Cu2HgGeS2Te2 (C2); r2SCAN; volumetric mass density 6.221 g/cm³; average nearest-neighbor distance 2.406 Å; lattice parameter along the a axis 12.53 Å; lattice parameter b 5.843 Å; unit-cell parameter c 5.847 Å; interaxial angle β in the conventional cell 116.1 °
PtFeF$_6$ (#163), spins ferromagnetic; LDA; net magnetic moment μ 0.5 μB per atom